{"compound": "rhombohedral Cs2KCu3As2", "space_group": "#166", "method": "HSE06 hybrid DFT", "remark": "doubtful: the cell and its end members may not have kept one structure", "E_mix (ref. K3Cu3As2 and Cs3Cu3As2, both R-3m) [meV/atom]": 46.32}